formula; symmetry; functional; heat of formation [eV atom⁻¹]
Po3SeS5; #1; r²SCAN+D3(BJ); -0.07